Formula; Symmetry; Method; Result; expt.
NaGaCr2O4; R3m; r2SCAN+U; density of states at the Fermi level 0.03 per eV per atom; -
YFeSc2O6; P-1; r2SCAN+U; "density ρ 4.50 g cm⁻³; energy above the convex hull of competing phases 43 meV per atom"; -
MgO; P63/mmc; r2SCAN+rVV10; enthalpy of formation -2.98 eV atom⁻¹; MgO (Fm-3m): formation enthalpy -601.6 kJ/mol (298 K, microcrystal)
LaCo2F7; P212121; r2SCAN+U; volume per atom 13.4 Å³ per atom; -
Ni2Pt3; I4/mmm; PBEsol+DMFT at 600 K with a fixed double counting, paramagnetic; "band gap of the paramagnetic state from DMFT 0.0 eV; ratio of the DMFT effective mass to the band mass 1.48; γ per formula unit (DMFT) 33.4 mJ/(mol K²); maximum DMFT instantaneous local moment √⟨m_z²⟩ 1.07 Bohr magnetons; maximum single-axis long-lived local moment of the paramagnetic phase from DMFT 0.35 Bohr magnetons"; -
Ag6Au2Te3S; C2; r2SCAN+rVV10; "G-modulus 12 GPa; Young's modulus of elasticity 32 GPa"; -
Co9B(001) surface; Cmcm; r²SCAN; surface energy γ 2.65 J m-2; -
MnRu4AlB2; R-3m; r²SCAN; "G-modulus 107 GPa; Young's modulus of elasticity 280 GPa"; -